DFT results

OsTe2 [Pnnm], temperature: 300, grain: 50 by Boltzmann equation in PET-MAD (on a structure that the potential relaxed and DFT didn't) → mean lattice thermal conductivity at 300 K by the Boltzmann equation in a learned potential 24.50 W/(m K), lattice thermal conductivity in its best direction at 300 K by the Boltzmann equation in a learned potential 28.80 W/(m K), lattice thermal conductivity in its worst direction at 300 K by the Boltzmann equation in a learned potential 21.8 W/(m K), ratio of the best direction's lattice thermal conductivity to the worst's at 300 K by the Boltzmann equation in a learned potential 1.32, mean lattice thermal conductivity with one isotope of each element at 300 K by the Boltzmann equation in a learned potential 26.80 W/(m K), mean width of the phonons, as a share of their frequency, at 300 K by the Boltzmann equation in a learned potential 0.2 %
ZnNiF6 [P312], temperature: 300 by Boltzmann equation in PET-MAD (on a structure that the potential relaxed and DFT didn't) → mean lattice thermal conductivity at 300 K by the Boltzmann equation in a learned potential 6.40 W/(m K), lattice thermal conductivity in its best direction at 300 K by the Boltzmann equation in a learned potential 8.20 W/(m K), lattice thermal conductivity in its worst direction at 300 K by the Boltzmann equation in a learned potential 5.60 W/(m K), ratio of the best direction's lattice thermal conductivity to the worst's at 300 K by the Boltzmann equation in a learned potential 1.48, mean lattice thermal conductivity with one isotope of each element at 300 K by the Boltzmann equation in a learned potential 6.50 W/(m K), mean width of the phonons, as a share of their frequency, at 300 K by the Boltzmann equation in a learned potential 2.3 %
HfSrB2O6 [#148], temperature: 300 by Boltzmann equation in PET-MAD (on a structure that the potential relaxed and DFT didn't) → mean lattice thermal conductivity at 300 K by the Boltzmann equation in a learned potential 4.30 W/(m K), lattice thermal conductivity in its best direction at 300 K by the Boltzmann equation in a learned potential 4.50 W/(m K), lattice thermal conductivity in its worst direction at 300 K by the Boltzmann equation in a learned potential 4.00 W/(m K), ratio of the best direction's lattice thermal conductivity to the worst's at 300 K by the Boltzmann equation in a learned potential 1.13, mean lattice thermal conductivity with one isotope of each element at 300 K by the Boltzmann equation in a learned potential 4.40 W/(m K), mean width of the phonons, as a share of their frequency, at 300 K by the Boltzmann equation in a learned potential 2.3 %
half-Heusler PdScSb [#216], temperature: 300 by Boltzmann equation in PET-MAD, on a structure that the potential relaxed and DFT didn't → mean lattice thermal conductivity at 300 K by the Boltzmann equation in a learned potential 14.31 W/(m K), lattice thermal conductivity in its best direction at 300 K by the Boltzmann equation in a learned potential 14.31 W/(m K), lattice thermal conductivity in its worst direction at 300 K by the Boltzmann equation in a learned potential 14.31 W/(m K), ratio of the best direction's lattice thermal conductivity to the worst's at 300 K by the Boltzmann equation in a learned potential 1.00, mean lattice thermal conductivity with one isotope of each element at 300 K by the Boltzmann equation in a learned potential 14.70 W/(m K), mean width of the phonons, as a share of their frequency, at 300 K by the Boltzmann equation in a learned potential 0.5 %
MgLi2Cl4 [#148], temperature: 300 by Boltzmann equation in PET-MAD, on a structure that the potential relaxed and DFT didn't → mean lattice thermal conductivity at 300 K by the Boltzmann equation in a learned potential 0.65 W/(m K), lattice thermal conductivity in its best direction at 300 K by the Boltzmann equation in a learned potential 0.84 W/(m K), lattice thermal conductivity in its worst direction at 300 K by the Boltzmann equation in a learned potential 0.55 W/(m K), ratio of the best direction's lattice thermal conductivity to the worst's at 300 K by the Boltzmann equation in a learned potential 1.53, mean lattice thermal conductivity with one isotope of each element at 300 K by the Boltzmann equation in a learned potential 0.65 W/(m K), mean width of the phonons, as a share of their frequency, at 300 K by the Boltzmann equation in a learned potential 6.8 %
Nb3SbS6 [Cm], temperature: 300 by Boltzmann equation in PET-MAD, on a structure that the potential relaxed and DFT didn't → mean lattice thermal conductivity at 300 K by the Boltzmann equation in a learned potential 6.53 W/(m K), lattice thermal conductivity in its best direction at 300 K by the Boltzmann equation in a learned potential 9.51 W/(m K), lattice thermal conductivity in its worst direction at 300 K by the Boltzmann equation in a learned potential 1.85 W/(m K), ratio of the best direction's lattice thermal conductivity to the worst's at 300 K by the Boltzmann equation in a learned potential 5.13, mean lattice thermal conductivity with one isotope of each element at 300 K by the Boltzmann equation in a learned potential 6.58 W/(m K), mean width of the phonons, as a share of their frequency, at 300 K by the Boltzmann equation in a learned potential 0.8 %
RhTaO4 [I41md], temperature: 300 by Boltzmann equation in PET-MAD, on a structure that the potential relaxed and DFT didn't → mean lattice thermal conductivity at 300 K by the Boltzmann equation in a learned potential 15.44 W/(m K), lattice thermal conductivity in its best direction at 300 K by the Boltzmann equation in a learned potential 17.53 W/(m K), lattice thermal conductivity in its worst direction at 300 K by the Boltzmann equation in a learned potential 14.4 W/(m K), ratio of the best direction's lattice thermal conductivity to the worst's at 300 K by the Boltzmann equation in a learned potential 1.22, mean lattice thermal conductivity with one isotope of each element at 300 K by the Boltzmann equation in a learned potential 15.46 W/(m K), mean width of the phonons, as a share of their frequency, at 300 K by the Boltzmann equation in a learned potential 1.0 %
Bi3Ba4KO [#140], temperature: 300 by Boltzmann equation in PET-MAD, on a structure that the potential relaxed and DFT didn't → mean lattice thermal conductivity at 300 K by the Boltzmann equation in a learned potential 1.14 W/(m K), lattice thermal conductivity in its best direction at 300 K by the Boltzmann equation in a learned potential 1.17 W/(m K), lattice thermal conductivity in its worst direction at 300 K by the Boltzmann equation in a learned potential 1.12 W/(m K), ratio of the best direction's lattice thermal conductivity to the worst's at 300 K by the Boltzmann equation in a learned potential 1.04, mean lattice thermal conductivity with one isotope of each element at 300 K by the Boltzmann equation in a learned potential 1.17 W/(m K), mean width of the phonons, as a share of their frequency, at 300 K by the Boltzmann equation in a learned potential 2.1 %